DFT results

the reaction CCHCHCO* + O* → CCCHCO* + OH* on Mo(110) was studied in harmonic transition-state theory on rev-vdW-DF2 (remark: this method missed its lab check on barriers), where its log₁₀(k_1/s⁻¹), forward step, per site with θ = 1 for each adsorbed reactant, T = 200 °C equals -7.3, its log₁₀(k_1/s⁻¹), forward step, per site with θ = 1 for each adsorbed reactant, T = 300 °C equals -3.7, its log₁₀(k_1/s⁻¹), forward step, per site with θ = 1 for each adsorbed reactant, T = 400 °C equals -1.2 and its log10 of the reverse rate constant in s⁻¹ at 300 °C, per site at unit coverages equals 5.8.